Simulation summary

Crystal & Symmetry & System & Method & Density of states within about 0.4 eV of the Fermi level [states/eV per atom] \\
\hline
WMoRh2 & Pmm2 & neutral W-on-Rh antisite (site 2 of 2), 32-atom cell & GGA-PBEsol & 0.806 \\